| crystal | space group | method | remark | ΔHf [eV atom⁻¹] |
|---|---|---|---|---|
| MgZrPdIn | F4̄3m, cubic | vdW-DF-cx | - | -0.44 |
| Nb₂Ru | P3̄m1, trigonal | HSE | - | -0.38 |
| NaLaHf₂O₆ | P4/mmm, tetragonal | SevenNet-l3i5 (machine-learned potential) | - | -3.26 |
| V₂Ti₄C₃N₃ | P3m1, trigonal | HSE | - | -0.83 |
| MgHgSe₂ | I4̄2d, tetragonal | r²SCAN | - | -0.85 |
| Sr2MgPb3 | Cm | HSE | - | -0.45 |
| NiCu6 | Fmmm | GGA-PBEsol | - | 0.04 |
| CClN | R3m | rVV10 | - | 0.22 |
| MgSc₂Ir | P4/mmm, tetragonal | HSE | - | -0.69 |
| Mn₂Pt₂Ni₇ | C2/m, monoclinic | PET-OMat-S (machine-learned potential) | - | -0.07 |
| NbMo15 | Pm-3m | HSE | - | -0.03 |
| CuInSn | R3̄m, rhombohedral | TM | doubtful: it includes the strain energy of another functional's geometry | 0.05 |